Si(110), with one H on each top Si atom, reaction Si-H* + GeCl4 → Si-GeCl3* + HCl, 1.25 nm² cell, gas at 10 Pa by transition-state theory on r2SCAN+rVV10 (remark: this method missed its lab check on sticking probabilities; with estimated vibrations) => lg(r_net / s⁻¹) per site, competing pathways excluded, T = 150 °C -24.9, lg(r_net / s⁻¹) per site, competing pathways excluded, T = 250 °C -20.1, lg(r_net / s⁻¹) per site, competing pathways excluded, T = 350 °C -16.8, lg(r_net / s⁻¹) per site, competing pathways excluded, T = 450 °C -14.4
bare Co(0001), reaction C5H14NSi* → CH3* + C4H11NSi* at a full inhibitor layer of (dimethylamino)trimethylsilane (bound by SiMe3(NMe2) → SiC5H14N* + ½ H2; 2.0 per nm²), 1.47 nm² cell by r2SCAN+rVV10 (remark: this method missed its lab check on layers' densities and losses) => activation barrier 1.04 eV
clean Ru(0001), reaction [C6H5O3P]H* + Ru(EtCp)2 → [C6H5O3P]Ru(EtCp)* + EtCpH (Ru(EtCp)2 = bis(ethylcyclopentadienyl)ruthenium) at a full inhibitor layer of phenylphosphonic acid (bound by PhPO3H2 → PC6H6O3* + ½ H2; 1.9 per nm²), 10 Pa gas pressure, 1.57 nm² cell by transition-state theory on optB88-vdW//r2SCAN+rVV10 (remark: not checked against measurements; with estimated vibrations) => EA (Arrhenius) for volatile product desorption at 250 °C 2.11 eV, common logarithm of k_des in s⁻¹ for the volatile product at 250 °C -1.6
clean W(110), reaction Ta(NMe2)5 → Ta(NMe2)4* + NMe2* (Ta(NMe2)5 = pentakis(dimethylamido)tantalum) at a full inhibitor layer of aniline (bound by aniline → C6H6N* + ½ H2; 2.7 per nm²), slab cell with a surface area of 1.48 nm² by rev-vdW-DF2//r2SCAN+rVV10 (remark: not checked against measurements) => transition-state energy referenced to the reactants at infinite separation 1.89 eV, transition-state energy relative to the adsorbed state 2.78 eV, TS energy on the inhibited surface relative to that on the uninhibited surface, each at its best site 3.93 eV
α-cristobalite SiO2(101) slab terminated by single silanols at a coverage of 4.9 nm⁻², reaction O-H* + HfCl4 → O-HfCl3* + HCl at a full inhibitor layer of (dimethylamino)trimethylsilane (bound by SiMe3(NMe2) + H* → SiC3H9* + C2H7N; 2.5 per nm²), 10 Pa gas pressure, 1.63 nm² cell by transition-state theory on r2SCAN+rVV10 (remark: not checked against measurements; from a constrained structure, not a true saddle; the true top may be higher; with estimated vibrations) => log10(k_rev/s⁻¹) at 250 °C 12.4
TiN (100), bare, reaction [C6H6N]* + NiCp2 → C5H5* + [C6H6N]Ni(C5H5) (NiCp2 = bis(cyclopentadienyl)nickel) at a full inhibitor layer of aniline (bound by aniline → C6H6N* + ½ H2; 4.5 per nm²), slab cell with a surface area of 1.78 nm² by rev-vdW-DF2//r2SCAN+rVV10 (remark: not checked against measurements; a structure isn't fully relaxed; from a constrained structure, not a true saddle; its electronic state is in doubt) => transition-state energy relative to the adsorbed state 4.60 eV
(0001) surface of wurtzite CoO bearing 5.7 bridging OH groups per square nanometre, representing cobalt native oxide, reaction C4H9O3P* + H* + H2O → BuPO3H2 + OH* at a full inhibitor layer of butylphosphonic acid (bound by BuPO3H2 → PC4H10O3* + H*; 2.8 per nm²), slab cell with a surface area of 1.40 nm² by r2SCAN+rVV10 (remark: this method missed its lab check on layers' densities and losses; a higher saddle may lie on the way; an unconfirmed saddle; includes a rearrangement of the surface) => transition-state energy relative to the adsorbed state 1.17 eV
amorphous Al2O3 surface bearing 7.2 OH groups per nm², reaction Mo(CO)6 → Mo(CO)5* + CO at a full inhibitor layer of trimethoxy(phenyl)silane (bound by SiPh(OMe)3 + H* → SiC8H11O2* + CH4O; 1.8 per nm²), less one molecule per cell,, slab cell with a surface area of 1.11 nm² by ωB97M-V//r2SCAN+rVV10 (remark: not checked against measurements; one patch of a glass that a learned potential made; the slab has a lower form) => transition-state energy referenced to the reactants at infinite separation 0.34 eV, transition-state energy relative to the adsorbed state 1.20 eV, reaction energy with the products still adsorbed, referenced to the separated reactants -0.31 eV, reaction energy from the separated reactants to the separated products -0.25 eV
amorphous MoO3 with 4.1 OH per nm² (a model of molybdenum's native oxide), carrying the product of Ru(PhEt)(Et-chd) → Ru(PhEt)* + Et-chd, H2 adsorbed, slab cell with a surface area of 1.46 nm² by HSE06-D3(BJ)//r2SCAN+rVV10 (remark: not checked against measurements; a structure isn't fully relaxed; includes a rearrangement of the surface; its electronic state is in doubt; one patch of a glass that a learned potential made; the precursor's own reaction is doubtful) => energy change on adsorption of the intact molecule (negative if bound) -0.78 eV
amorphous HfO2 surface bearing 6.7 OH groups per nm², reaction O-H* + Si(nPr)Cl3 → O-Si(nPr)Cl2* + HCl (Si(nPr)Cl3 = trichloro(propyl)silane), 10 Pa gas pressure, 1.19 nm² cell by transition-state theory on r2SCAN+rVV10 (remark: this method missed its lab check on sticking probabilities; a higher saddle may lie on the way; one patch of a glass that a learned potential made; other bonds change too; the saddle may be that of another motion) => log10(k_rev/s⁻¹) at 250 °C 4.7, log10 of the reaction probability per surface collision at 250 °C -1.8
a-Si3N4 with 4.3 NH2/nm² and 4.3 NH/nm², reaction N-H* + MoCp2H2 → N-MoH2(C5H5)* + CpH (MoCp2H2 = bis(cyclopentadienyl)dihydridomolybdenum) at a full inhibitor layer of acetic acid (bound by AcOH + NH2* → C2H3O2* + NH3; 4.3 per nm²), 10 Pa gas pressure, 1.16 nm² cell by transition-state theory on rev-vdW-DF2//r2SCAN+rVV10 (remark: not checked against measurements; from a constrained structure, not a true saddle; its edge-sharing tetrahedra may be unusually reactive; one patch of a glass that a learned potential made; the slab has a lower form; with estimated vibrations) => base-10 logarithm of the unimolecular rate constant from the adsorbed state in s⁻¹ at 250 °C -19.3
(2×1)-reconstructed Si0.5Ge0.5(100) with each dimer atom capped by one H, reaction Si-H* + PH2(tBu) → Si-PH(tBu)* + H2 (PH2(tBu) = (tert-butyl)phosphine), 10 Pa gas pressure, 1.22 nm² cell by transition-state theory on rev-vdW-DF2//r2SCAN+rVV10 (remark: this method missed its lab check on sticking probabilities; one random arrangement of the alloy; with estimated vibrations) => Arrhenius activation energy Ea with the adsorbed state as initial state, T = 250 °C 1.67 eV, base-10 logarithm of the unimolecular rate constant from the adsorbed state in s⁻¹ at 250 °C -4.1, log10(k_rev/s⁻¹) at 250 °C -1.0, log10 of the reaction probability per surface collision at 250 °C -18.0